crystal, space group, case, functional, result
InGaTeS₂, Cmc2₁, -, r2SCAN+D3(BJ)+SOC, volume 25 A^3/atom
Ti2ZnN, P63/mmc, "+2% biaxial strain in the (0001) plane, other dimensions held", GGA-PBEsol, density of states within about 0.2 eV of the Fermi energy 0.483 states/eV per atom; strain energy 11.85 meV atom⁻¹; average in-plane stress (tensile positive) 7.332 GPa